Within DFT-PBE, the neutral V_Pt defect (site 1 of 4) in ordered PtSi0.25Ge0.75 in Pm, no. 6 (32 atoms per supercell) is found to have a density of states within about 0.4 eV of the Fermi level of 0.271 states/eV per atom.
W substituting for Hf in HfZrN2 in Pmma (12.5% W) was studied in DFT-PBEsol, where its lattice constant a equals 5.424 Å, its lattice constant b equals 3.123 Å, its lattice constant c equals 5.408 Å, its mean distance from the doped site to its 6 nearest neighbours equals 2.210 Å and its change in volume per atom equals -0.990 %.
A sheet of PbSnO2 in P4/nmm (3 layers) was studied in HSE06@PBE (remark: doubtful), where its electron affinity equals 2.41 eV.
InGaS3 in R3c, no. 161 was studied in DFT-PBE, where its energy of formation equals -0.50 eV/atom.